rhombohedral BiCuRb$_2$Cs$_3$Sb in R3m, rhombohedral / r²SCAN / conduction-band effective mass 0.20 m_e
alpha-manganese sulfate / LDA / conduction-band effective mass 1.81 m_e
orthorhombic boron monoselenide (BSe) in Fmm2, orthorhombic, two-dimensional crystal, 1 layer / HISS (remark: doubtful) / conduction-band effective mass 0.42 m_e
monoclinic Sn$_3$SrBaO$_8$ in Cm, monoclinic / PBEsol / conduction-band effective mass 0.36 m_e